LiNbO3-type LiTaO3, Va_O center
functional: r²SCAN with HSE06 band edges
remark: further charges may be stable
zero phonon line (hole capture at charge +1): 4.23 eV
relaxation energy (hole capture at charge +1): 1.21 eV
mean phonon energy (hole capture at charge +1): 58 meV
lower bound on the Huang Rhys factor (hole capture at charge +1): 20.8
classical barrier to nonradiative capture (hole capture at charge +1): 1.87 eV
emission peak if radiative (hole capture at charge +1): 3.02 eV

Ca4SiN4 [P21/c, No. 14], Si_N center, site 4e at 0.4 0.53 0.6
functional: HSE06
remark: further charges may be stable
transition level above valence band (+2/+1): 0.63 eV
transition level below conduction band (+2/+1): 1.83 eV
transition level above valence band (+1/0): 1.48 eV
transition level below conduction band (+1/0): 0.98 eV
transition level above valence band (0/-1): 1.77 eV
transition level below conduction band (0/-1): 0.70 eV

Sr6YRh(BO3)6 [R-3, No. 148], Va_O center, site 18f at 0.01 0.26 0.19, in the growth that favours it most
functional: r²SCAN with HSE06 band edges
remark: further charges may be stable
formation energy with Fermi level in mid gap: 2.82 eV

YMoC2 [Pnma, No. 62], neutral Va_C center, site 4c at 0.16 0.25 0.75, C-rich
functional: r²SCAN
formation energy: -0.47 eV

wurtzite GaN [P63mc], S on N's site next to Zn on Ga's site
functional: HSE06
remark: shallow levels aren't counted
only stable charge: 0 e

corundum (Al2O3), Cl_O-Cl_O complex
functional: r²SCAN
binding energy (positive if they attract) (Cl_O(+1) + Cl_O(+1) → Cl_O–Cl_O(+2)): 0.05 eV

(101) SrPt2Sb2 surface [P4/nmm, No. 129], terminated by half a layer of Sr over half a layer of Sr and PtSb
functional: r²SCAN
tensile surface stress averaged over directions: 1.1 N/m

PtF4 [Fdd2, No. 43], Mn_Pt center
functional: r²SCAN with HSE06 band edges
unpaired electrons (charge 0): 3
unpaired electrons (charge -1): 4

Ba2SrPt [Pnna], (001) surface, ending in 2 Sr over Pt and, on the other side, ending in Pt over 2 Ba
functional: r²SCAN
mean surface energy: 0.45 J/m²
mean tensile surface stress averaged over directions: 0.1 N/m

orthorhombic PbZrO3, Pb diffusion via vacancies, ion charge: 2, path: the easiest that leads in all three directions
functional: r²SCAN on a learned potential's paths
migration barrier in all three directions: 3.02 eV

(001) La2Ag3Ga surface [Pmm2, No. 25], terminated by La over Ga
functional: r²SCAN
work function: 2.28 eV

(111) MnSc2Se4 surface [Fd-3m, No. 227], terminated by half a layer of Sc over Mn, from the bulk band edges
functional: r²SCAN
electron affinity: 3.89 eV

diamond cubic Si [Fd-3m], Se on Si's site next to Te on Si's site
functional: HSE06
transition level above valence band (+2/+1): 0.77 eV
transition level below conduction band (+2/+1): 0.37 eV
transition level above valence band (+1/0): 1.03 eV
transition level below conduction band (+1/0): 0.11 eV

(110) La3InTe6 surface [Cmc21, No. 36], terminated by Te over LaTe, from the bulk band edges
functional: HSE06
electron affinity: 3.79 eV

(103) Ti2Bi surface [I4/mmm, No. 139], terminated by half a layer of Ti over Ti and Bi
functional: r²SCAN
surface energy: 1.26 J/m²

(001) Ba2CoO4 surface [Pnma, No. 62], terminated by Ba over 2 O, from the bulk band edges
functional: r²SCAN+U
ionization energy: 4.06 eV

V2Se9 [C2/c, No. 15]
functional: r²SCAN+rVV10
volume: 24.6 Å³ per atom

rutile GeO2 [P42/mnm, No. 136], neutral Va_Ge center, Ge-rich
functional: r²SCAN
change of net moment: 0.0 μB

β-Ga2O3, Va_Ga-Ca_Ga complex
functional: HSE06
remark: Ca_Ga–v_Ga(+3) can rearrange into a lower defect; the host may rearrange around Ca_Ga–v_Ga(+3); Ca_Ga–v_Ga can rearrange into a lower defect; v_Ga(+2) can rearrange into a lower defect; the host may rearrange around v_Ga(+2); v_Ga can rearrange into a lower defect
binding energy (positive if they attract) (Ca_Ga(+1) + v_Ga(+2) → Ca_Ga–v_Ga(+3)): 1.18 eV

sinoite (Si2N2O), Va_N-Al_Si complex
functional: r²SCAN
remark: Al_Si–v_N can rearrange into a lower defect
metastable transition level above valence band (+1/0): -0.02 eV

Nb2O2(SO4)3 [Pna21], C on O's site, site 4a at 0.21 0.47 0.04
functional: HSE06
transition level above valence band (-1/-2): 4.64 eV
transition level below conduction band (-1/-2): 0.11 eV

wurtzite AlN, Ge_Al-Ga_Al complex
functional: HSE06
binding energy (positive if they attract) (Fermi level at the valence band's top): 0.02 eV
binding energy (positive if they attract) (Fermi level at mid-gap): 0.02 eV
binding energy (positive if they attract) (Fermi level at the conduction band's bottom): 0.02 eV
binding energy (positive if they attract) (between neutral defects): 0.03 eV

(110) LiNO3·3H2O surface [Cmcm, No. 63], terminated by H over OH
functional: r²SCAN+rVV10
surface energy: 0.24 J/m²

Ga0.75Cu0.25N [P63mc], random alloy
functional: r²SCAN
mean nearest neighbour distances (Ga–N): 1.94 Å
mean nearest neighbour distances (Cu–N): 1.96 Å